When MgAs2 (P2_1/c) is calculated with r2SCAN+rVV10, the hole mass (along c) is 0.27 m_e, the hole mass (along b) is 9.8 m_e and the hole mass (normal to the bc plane) is 11 m_e.
We ran DFT-r2SCAN on MgNiRhGe (F-43m) and found that its formation energy is -0.38 eV/atom.
When AgTeSe3 (C2/m) is calculated with r2SCAN+rVV10, the electrons per atom (filled shells, Se 4p) is 4.3 and the band centre from the Fermi level (filled shells, Se 4p) is -3.60 eV.
When khibinskite (K2ZrSi2O7) is calculated with DFT-HSE06, the calculated band gap is 6.46 eV.